DFT results

- (100)-oriented orthorhombic rubidium silver vanadium selenide Rb2AgVSe4 surface (No. 70), 5.9 Å film: PBEsol IP 3.87 eV
- Mn3Ga2Al2 (C2/m), (100) surface, 4.0 Å film: LDA net magnetization 1.41 μB per atom
- EuHg3 (P63/mmc), (0001) surface, 10.1 Å film: r2SCAN (remark: not the ground state) vacuum work function 3.65 eV
- orthorhombic Ni2TiTaSr2As4 (No. 21): PBEsol+DMFT largest persistent d-electron local moment in the paramagnet 0.275 μ_B, instantaneous d-shell moment (maximum over sites) 1.639 μ_B, ratio of the quasiparticle effective mass to the band mass 1.211
- trigonal ordered Ga0.25Al0.75P0.25As0.75 (No. 156), Sb_P defect, 1 in 4: MACE-MPA-0 (machine-learned potential) ΔE_sub 1.00 eV
- ZnInNO (Pmc21), (010) surface, 5.8 Å film: GW (G0W0@r2SCAN) (remark: doubtful: the cells may differ in a second way, such as a distortion that only some of them made, so their differences needn't come from the stated change) calculated Eg^dir 2.422 eV
- Ta4W3Mo4 (C2/m): PET-OMAD-S (machine-learned potential) atomic volume 16.2 Å³/atom
- tetragonal Cu2SiTe4 (No. 111), Al_Cu defect, 1 in 8: HSE06 (remark: doubtful: the cells may differ in a second way, such as a distortion that only some of them made, so their differences needn't come from the stated change) DOS within ~0.4 eV of EF 0.411 states/eV per atom
- VAu6Cu (Pmmm): N12 DOS within ~0.4 eV of EF 0.724 states/eV per atom, highest spin magnetic moment among all atomic sites 2.343 μ_B
- InSeF (C2/m): WC calculated Eg^dir 1.437 eV
- monoclinic Al2In4N3P3 (No. 8), V_In (q = 0) defect (next to 3 N and 1 P), 36-atom cell, from the pure elements: PBEsol E_f 2.70 eV
- rhombohedral ordered Sc0.25In0.5Al0.25N (No. 160): r2SCAN lattice parameter along the a axis 3.167 Å, c lattice constant 31.00 Å
- In3GaTe10 (Cm): rev-vdW-DF2 enthalpy of formation -0.20 eV per atom
- monoclinic Mg-Y-Ru compound MgY6Ru5 (No. 12): optPBE-vdW DOS within ~0.4 eV of EF 0.646 states/eV per atom
- monoclinic ordered Ba0.5Sr0.5Ag2SnS2Se2 (No. 3): PBEsol atomic volume 25.0 Å³/atom
- cubic Co-Pt-Zn compound CoPtZn2 (No. 225): PBEsol softest optical mode frequency at q = 0 (negative if unstable) 162.6 cm-1